Calculated properties

## Ba4CuZn2Si20 in Ama2, #40
r2SCAN results
calculated band gap: 0.00 eV

## RbAgSn2Br6 in R3
r²SCAN+rVV10 results
calculated band gap: 2.16 eV

## CaCl2·4H2O in P-1, #2
HSE06 results
calculated band gap: 6.79 eV

## AuInF6 in P41212
HSE06 results
calculated band gap: 4.65 eV

## CaPu(PO4)2 in C2/m, #12
HSE06 results
calculated band gap: 2.74 eV

## LuAsO4 (lutetium orthoarsenate) in I41/amd, #141
HSE06 results
calculated band gap: 5.98 eV

## namansilite (NaMnSi2O6)
HSE06 results
calculated band gap: 2.95 eV

## Rb4PtP2 in R-3m, #166
HSE06 results
calculated band gap: 1.02 eV